Simulation summary

Within rev-vdW-DF2, the transition state for diffusion of N into the Si-terminated C54-TiSi2(111) surface (axes a < b < c, 1.5 N atoms/nm², between its most stable site up to 2.15 Å deep and that 2.15 to 4.3 Å deep) (remark: the clean surface is partly reconstructed) is found to have a maximum host-atom displacement of 0.43 angstrom and a host strain energy E_strain of 1.13 eV. Within rev-vdW-DF2, Ru(0001) with N at the transition state for inward diffusion (N coverage 1.7 atoms/nm², between the most stable surface site and the most stable subsurface site up to 2.15 Å deep) is found to have a maximum host-atom displacement of 0.89 angstrom and a host strain energy E_strain of 2.16 eV. the transition state for diffusion of H into the Si-terminated tetragonal MoSi2(112) surface (the most weakly bound atom of an adsorbed layer of 9.7 H atoms/nm² (8 per cell), with the others left on the surface, between its most stable site up to 2.15 Å deep and that 2.15 to 4.3 Å deep) was studied in rev-vdW-DF2, where its maximum host-atom displacement induced by all H atoms in the cell equals 0.61 angstrom and its H-induced host strain energy (supercell total for all H atoms) equals 0.85 eV. Within rev-vdW-DF2, the TS for C penetration into the Al/Co-terminated CoAl(110) surface (C coverage 1.5 atoms/nm², between the most stable surface site and the most stable subsurface site up to 2.15 Å deep) is found to have a maximum host-atom displacement of 0.67 angstrom and a host strain energy E_strain of 1.27 eV. O absorbed interstitially just under the Si-terminated NiSi2(111) surface (3 O* per cell, areal density 5.9 nm⁻², weakest-binding one moved to its minimum-energy site in the first 2.58 Å under the surface, other O* staying adsorbed) was studied in rev-vdW-DF2 (remark: the layer reconstructs the surface, and other reconstructions may be lower; a whole plane shifted sideways, so it may depend on the slab's size), where its maximum host-atom displacement induced by all O atoms in the cell equals 1.18 angstrom and its O-induced host strain energy (supercell total for all O atoms) equals 2.93 eV. the transition state for diffusion of B into the Mo(110) surface (1.8 B atoms/nm², between its most stable site up to 2.15 Å deep and that 2.15 to 4.3 Å deep) was studied in rev-vdW-DF2, where its maximum host-atom displacement equals 1.46 angstrom and its host strain energy E_strain equals 3.09 eV. Within rev-vdW-DF2, the H penetration TS at Al3Ti(110) (Al-terminated) (H coverage 1.4 atoms/nm², between the most stable surface site and the most stable subsurface site up to 2.15 Å deep) is found to have a maximum host-atom displacement of 0.34 angstrom and a host strain energy E_strain of 0.25 eV. atomic P on the Si-terminated MnP-type RhSi(011) surface (axes b < a < c, 1.3 P atoms/nm², most stable site) was studied in rev-vdW-DF2, where its maximum host-atom displacement equals 0.20 angstrom and its host strain energy E_strain equals 0.19 eV. the TS for H penetration into the Co/Si-terminated CoSi(100) surface (H coverage 1.3 atoms/nm², between the most stable surface site and the most stable subsurface site up to 2.15 Å deep) was studied in rev-vdW-DF2, where its maximum host-atom displacement equals 0.20 angstrom and its host strain energy E_strain equals 0.30 eV. the transition state for diffusion of O into the Pd(111) surface (1.7 O atoms/nm², between its most stable site on the surface and that up to 2.15 Å deep) was studied in rev-vdW-DF2, where its maximum host-atom displacement equals 0.94 angstrom and its host strain energy E_strain equals 1.14 eV. Within rev-vdW-DF2, atomic fluorine occupying a subsurface interstice of nickel/silicon-terminated NiSi(111) (axes b < a < c, the most weakly bound atom of an adsorbed layer of 5.2 F atoms/nm² (4 per cell), with the others left on the surface, most stable site up to 2.15 Å deep) (remark: metastable, as a structure with another adatom moved lies lower) is found to have a maximum host-atom displacement induced by all F atoms in the cell of 0.85 angstrom and a F-induced host strain energy (supercell total for all F atoms) of 2.61 eV. Within rev-vdW-DF2, subsurface interstitial H under the Ni-terminated δ-Ni2Si(100) surface (axes b < a < c, 1.9 H atoms/nm², most stable site up to 2.15 Å deep) is found to have a maximum host-atom displacement of 0.81 angstrom and a host strain energy E_strain of 0.38 eV.